{"formula": "BeGa2Se4", "sg": "I-4, tetragonal", "xc": "r2SCAN+rVV10", "minimum CB to CB+1 separation ΔE_min around the CBM [eV]": 0.39, "electron effective mass in the lightest direction [m₀]": 0.24, "largest principal value of the conduction-band effective mass tensor [m₀]": 0.49, "abs(Ec↑ − Ec↓) [eV]": 0.00, "energy separation to the next conduction band at the CBM [eV]": 0.44, "smallest energy separation to the next band among states near the valence band maximum [eV]": 0.00}
{"formula": "CsGaSe2-mC16", "xc": "r2SCAN+rVV10", "minimum CB to CB+1 separation ΔE_min around the CBM [eV]": 0.47, "electron effective mass in the lightest direction [m₀]": 0.44, "largest principal value of the conduction-band effective mass tensor [m₀]": 3.12, "abs(Ec↑ − Ec↓) [eV]": 0.00, "energy separation to the next conduction band at the CBM [eV]": 0.94, "smallest energy separation to the next band among states near the valence band maximum [eV]": 0.09}
{"formula": "rutile zinc fluoride", "sg": "P42/mnm, tetragonal", "xc": "r2SCAN+rVV10", "remark": "or more", "minimum CB to CB+1 separation ΔE_min around the CBM [eV]": 5.00, "energy separation to the next conduction band at the CBM [eV]": 5.00}
{"formula": "Cs2Ge2Se5", "sg": "P-43m", "xc": "r2SCAN+rVV10", "minimum CB to CB+1 separation ΔE_min around the CBM [eV]": 0.27, "electron effective mass in the lightest direction [m₀]": 0.68, "largest principal value of the conduction-band effective mass tensor [m₀]": 0.68, "abs(Ec↑ − Ec↓) [eV]": 0.00, "energy separation to the next conduction band at the CBM [eV]": 0.85, "smallest energy separation to the next band among states near the valence band maximum [eV]": 0.00}
{"formula": "CaMgS2", "sg": "R-3m", "xc": "r2SCAN+rVV10", "minimum CB to CB+1 separation ΔE_min around the CBM [eV]": 1.56, "electron effective mass in the lightest direction [m₀]": 0.45, "largest principal value of the conduction-band effective mass tensor [m₀]": 0.46, "abs(Ec↑ − Ec↓) [eV]": 0.00, "energy separation to the next conduction band at the CBM [eV]": 1.59, "smallest energy separation to the next band among states near the valence band maximum [eV]": 0.05}
{"formula": "AsS3", "sg": "I213, cubic", "xc": "r2SCAN+rVV10", "minimum CB to CB+1 separation ΔE_min around the CBM [eV]": 0.30, "electron effective mass in the lightest direction [m₀]": 2.06, "largest principal value of the conduction-band effective mass tensor [m₀]": 2.06, "abs(Ec↑ − Ec↓) [eV]": 0.00, "energy separation to the next conduction band at the CBM [eV]": 0.44, "smallest energy separation to the next band among states near the valence band maximum [eV]": 0.00}
{"formula": "K2GeSe3", "sg": "P21/c, monoclinic", "xc": "r2SCAN+rVV10", "minimum CB to CB+1 separation ΔE_min around the CBM [eV]": 0.12, "electron effective mass in the lightest direction [m₀]": 0.38, "largest principal value of the conduction-band effective mass tensor [m₀]": 1.38, "abs(Ec↑ − Ec↓) [eV]": 0.00, "energy separation to the next conduction band at the CBM [eV]": 0.28, "smallest energy separation to the next band among states near the valence band maximum [eV]": 0.00}